Simulation summary

Calculations on orthorhombic B2FeTi (space group Amm2) with r²SCAN yield a lowest ω_opt(Γ) (< 0 if imaginary) of 240.4 cm⁻¹. With GGA-PBEsol, we obtain for orthorhombic Ga4HfPt2Zr (space group Amm2) (at 12 GPa) a lowest ω_opt(Γ) (< 0 if imaginary) of 86.15 cm⁻¹.